First-principles data

The (1 1 2) surface of Ag6CrSiO8 (I4_1/amd) (outermost layer Ag, subsurface AgO2) was studied in r²SCAN, where its surface energy equals 0.52 J/m2. Within r²SCAN, the (2 0 -1) surface of Mg5Rh (C2/m) (outermost layer a half-occupied layer of Mg, subsurface Mg and Mg) is found to have a surface energy of 0.83 J/m2. The (0001) surface of Ca4V2O9 (P-3c1) (outermost layer Ca, subsurface 3 O) was studied in r²SCAN, where its surface energy equals 0.72 J/m2. The (1 0 0) surface of ZnBe3Te4 (P-43m) (outermost layer a half-occupied layer of Be, subsurface 2 Te) was studied in r²SCAN, where its surface energy equals 0.62 J/m2. The (1 0 5) surface of La5Ag4Zn (P4/mmm) (outermost layer La5Ag4Zn, subsurface La5Ag4Zn) was studied in r²SCAN, where its surface energy equals 0.86 J/m2. The (10-10) surface of Ti4Al2CN (P-3m1) (outermost layer Al (out of Ti2Al), subsurface 2 Ti (out of Ti2Al) and CN) was studied in r²SCAN, where its surface energy equals 1.95 J/m2. The (1 0 0) surface of AuIn5Te8 (C2) (outermost layer InTe2, subsurface Te) was studied in r²SCAN+rVV10, where its surface energy equals 0.50 J/m2. Within r²SCAN, the (1 0 2) surface of UMoC2 (Pnma) (outermost layer U, subsurface C, U and MoC2) is found to have a surface energy of 2.40 J/m2. Within r²SCAN, the (10-17) surface of ordered Mg0.5Zn0.5O (R-3m) (outermost layer a half-occupied layer of Zn, subsurface O) is found to have a surface energy of 1.42 J/m2. The (1 0 0) surface of Ti2Ga3 (P4/m) (outermost layer a half-occupied layer of Ga, subsurface Ga and Ti) was studied in r²SCAN, where its surface energy equals 1.68 J/m2. Within r²SCAN, the (1 1 1) surface of Y3In5 (Cmcm) (outermost layer In, subsurface In and Y) is found to have a surface energy of 0.93 J/m2. The (0 0 1) surface of ordered TiGe0.25Si1.75 (P-1) (outermost layer 2 Ti, subsurface 2 Si and GeSi) was studied in r²SCAN, where its surface energy equals 1.83 J/m2. The (100) surface of La2Fe2S5 (Cmc21) (ending in La2Fe2S5 over La2Fe2S5) was studied in r²SCAN, where its surface energy equals 0.95 J/m2. Within r²SCAN, the (1 0 0) surface of inverse Heusler Fe2CoGe (outermost layer a half-occupied layer of FeGe, subsurface FeCo) is found to have a surface energy of 2.14 J/m2. Within r²SCAN, the (1 0 1) surface of Cr5Si3 (I4/mcm) (outermost layer Cr, subsurface Si) is found to have a surface energy of 1.86 J/m2. Within r²SCAN, the (1 1 1) surface of Cu3Au-type ScPt3 (outermost layer ScPt3, subsurface ScPt3) is found to have a surface energy of 1.97 J/m2. The (1 0 0) surface of DyNiSb2 (P4/nmm) (outermost layer DyNiSb2, subsurface DyNiSb2) was studied in r²SCAN, where its surface energy equals 0.93 J/m2. Within r²SCAN+U, the (11-20) surface of CuCrO2 (P63/mmc) (ending in CuCrO2 over CuCrO2) is found to have a surface energy of 1.58 J/m2. The (01-12) surface of K2SrCr2O8 (R-3m) (outermost layer O, subsurface K) was studied in r²SCAN, where its surface energy equals 0.41 J/m2. Within r²SCAN+rVV10, the (0 1 0) surface of Sr6Te3SeS2 (C2/m) (outermost layer Sr2TeS, subsurface Sr2TeSe) is found to have a surface energy of 0.83 J/m2. Within r²SCAN+U, the (1 1 0) surface of MgMnSi2O6 (C2/c) (outermost layer O, subsurface Mn) is found to have a surface energy of 0.88 J/m2. Within r²SCAN+rVV10, the (1 1 0) surface of ordered MgTe0.5S0.5 (I-42d) (outermost layer Mg, subsurface TeS) is found to have a surface energy of 0.59 J/m2. Within r²SCAN, the (0 1 0) surface of ZrRhZn (Cmcm) (outermost layer a half-occupied layer of Zn, subsurface Rh) is found to have a surface energy of 1.80 J/m2. Within r²SCAN, the (001) surface of YGaO3 (C2/c) (ending in O over O and O) is found to have a surface energy of 1.22 J/m2. Within r²SCAN, the (001) surface of ε1-Cu3Ge (Pmmn) (ending in CuGe over 2 Cu) is found to have a surface energy of 1.04 J/m2. The (110) surface of Mg2Au3Al (Cmmm) (ending in half a plane of Au over Mg, Au and Al) was studied in r²SCAN, where its surface energy equals 1.04 J/m2. The (0 0 1) surface of YbNi (Pnma) (outermost layer YbNi, subsurface YbNi) was studied in r²SCAN, where its surface energy equals 1.23 J/m2. The (1 1 0) surface of Nb4FeP (P4/mcc) (outermost layer a half-occupied layer of Nb, subsurface Nb) was studied in r²SCAN, where its surface energy equals 2.61 J/m2. Within r²SCAN, the (001) surface of Sm9Ga4 (I4/m) (ending in Sm9Ga4 over Sm9Ga4) is found to have a surface energy of 1.05 J/m2. The (010) surface of Na2LiAlF6 (P21/c) (ending in F over F) was studied in r²SCAN, where its surface energy equals 0.63 J/m2. Within r²SCAN, the (2 0 -1) surface of Ca3Ag2In4 (C2/m) (outermost layer a half-occupied layer of Ca, subsurface Ag) is found to have a surface energy of 0.83 J/m2. Within r²SCAN, the (1 0 0) surface of pyrite-type platinum pernitride (outermost layer N, subsurface Pt) is found to have a surface energy of 2.42 J/m2.